First-principles data

Formula	Symmetry	Case	Method	Remark	Result
Rh3V	Pm-3m, #221	-1.5% uniaxial strain along [111]	HSE12	-	lowest optical phonon frequency at Γ (imaginary shown as negative) 120.5 cm-1
FTeY	R-3m, #166	-	r²SCAN	-	lowest optical phonon frequency at Γ (imaginary shown as negative) 29.97 cm-1
O6Ru2Sr	P-31m, #162	-3% biaxial strain in the (0001) plane	LDA	-	lowest optical phonon frequency at Γ (imaginary shown as negative) 105.0 cm-1
Bi3In4Sb	P-43m, #215	-	r²SCAN	-	lowest optical phonon frequency at Γ (imaginary shown as negative) 25.57 cm-1
Pd3Se2	R32, #155	-	r²SCAN	-	lowest optical phonon frequency at Γ (imaginary shown as negative) 116.4 cm-1
Ag3Al2GaLi3Sc3	Imm2, #44	+1% biaxial strain in the (001) plane, other dimensions held	GGA-PBEsol	-	lowest optical phonon frequency at Γ (imaginary shown as negative) 68.37 cm-1
CdNi	Pnma, #62	-	SevenNet-0 (machine-learned potential)	-	lowest optical phonon frequency at Γ (imaginary shown as negative) 49.38 cm-1
ordered Si0.125Ge0.875	P-4m2, #115	-3% uniaxial strain along [110]	GGA-PBEsol	-	lowest optical phonon frequency at Γ (imaginary shown as negative) 66.13 cm-1
CdPbSe4Sn2	P2/m, #10	-	GGA-PBEsol	-	lowest optical phonon frequency at Γ (imaginary shown as negative) 34.14 cm-1
CoHfNiSc	Amm2, #38	-	HSE	-	lowest optical phonon frequency at Γ (imaginary shown as negative) 122.9 cm-1
MoRh2Zn	Pmmm	-	GGA-PBEsol	-	lowest optical phonon frequency at Γ (imaginary shown as negative) 132.3 cm-1
CsZnAs	C2/m	-	r²SCAN	-	lowest optical phonon frequency at Γ (imaginary shown as negative) 32.92 cm-1; orientationally averaged electronic relative permittivity εr,∞ 6.301; orientationally averaged refractive index in the long-wavelength limit 2.510
AlGa4P3Sb2	R3m, #160	-	PET-MAD-S 1.6 (machine-learned potential)	-	lowest optical phonon frequency at Γ (imaginary shown as negative) 41.22 cm-1
InScSe2	P6_3/mmc, #194	-	GGA-PBEsol	-	lowest optical phonon frequency at Γ (imaginary shown as negative) 41.73 cm-1
AsCa3GaO3	P6_3/mmc, #194	-	r2SCAN+D4	-	lowest optical phonon frequency at Γ (imaginary shown as negative) -216.0 cm-1
NaGaSn	P63/mmc	-	SevenNet-l3i5 (machine-learned potential)	doubtful: it relaxed to a cell whose proportions differ from the given one's by over 8%	lowest optical phonon frequency at Γ (imaginary shown as negative) -47.72 cm-1